| Compound | System | Theory | Remark | Result |
|---|---|---|---|---|
| α-cristobalite SiO2(101) with a single-silanol density of 4.9 × 10^14 cm⁻² | etch step (*CH2)2(*O)SiF + H2O(g) → (*CH2)(*O)SiF(OH) + *CH3 (H2O breaking the Si-C back bond; CH2 in place of two of the site's O neighbours), 1.63 nm^2 surface supercell | rev-vdW-DF2//r2SCAN+rVV10 | r2SCAN+rVV10 missed its lab check on barriers | activation energy from the adsorbed state 2.21 eV; ΔETS (relative to the separated reactants) 1.65 eV; energy barrier for the back reaction 2.06 eV |
| biaxially strained (−3.0%) clean Si(001)-(2×1) | reaction GeH4(g) → GeH3* + H* (dissociative adsorption) at the two atoms of one dimer (bare Si and bare Si), periodic surface cell, 2.22 nm² | rev-vdW-DF2//r2SCAN+rVV10 | r2SCAN+rVV10 missed its lab check on barriers | activation energy from the adsorbed state 0.42 eV; energy of the transition state above the separated reactants 0.01 eV; activation energy for the back reaction 2.13 eV |